Simulation summary

GGA-PBEsol gives a neutral missing strontium atom (9-fold site) in Sr2As [I4/mmm, No. 139] (30-site supercell, μ_As at the As-rich limit) a defect formation energy of 0.0 eV.
HSE06 predicts that substitutional sodium on the niobium site (12-fold site) in Nb3B4 [C2/m, No. 12] (1 in every 15 substituted) has a density of states within about 0.4 eV of the Fermi level of 0.181 states/eV per atom.
vdW-DF3-opt1 gives a (100) film of GaSb (about 14 Å thick, with As for the outermost Sb) a calculated band gap of 0.0 eV.
GGA-PBEsol predicts that the (11-20) surface of IrRhCoNi [R3m] (5.3 Å film) has a mean distance to the nearest neighbour of 2.409 Å, a distance between the film's outermost nuclei of 3.864 Å and a shortest distance between two atoms of 2.319 Å.
GGA-PBEsol gives substitutional nickel on the cobalt site in TiFeCo4 [F-43m, No. 216] (1 in every 16 substituted) (remark: doubtful) a substitution energy of 0.0 eV.
EAM (force field) gives a (100)-oriented Ta8W surface [I4/mmm, No. 139] (9.8 Å thin film) a surface energy of 2.4 J/m².
HSE03 gives Ga2I3 [P2_1/c, No. 14] a calculated smallest direct gap of 2.588 eV.
v2-sregTM predicts that a neutral rhodium-on-zirconium antisite defect in Zr3IrRhAuZn3 [P3, No. 143] (27-site supercell) has a density of states within about 0.4 eV of the Fermi level of 0.584 states/eV per atom.
PET-OMat-S+D3(BJ) (machine-learned potential) gives a nanosheet of BiInTe3 [P2_1/m, No. 11] (1 ML) a cleavage energy of 0.2 J/m².
HISS gives a film, in (100) orientation, of InAlO3 (slab thickness of about 10 Å, indexed in the ordered cell, O atoms nearest the surface replaced with Se) an electron affinity of 4.1 eV.
HSE06 gives a (010)-oriented BaSn2Te3 surface [P-1, No. 2] (20.9 Å thin film) a calculated band gap of 0.9 eV.
revTPSS gives B8P2As2BiSb3 [Pm, No. 6] (remark: doubtful: it includes the strain energy of another functional's geometry) an energy of mixing from B4PAsSb2 and B4PAsBi2 in the R3m structure of 1.267 meV/atom.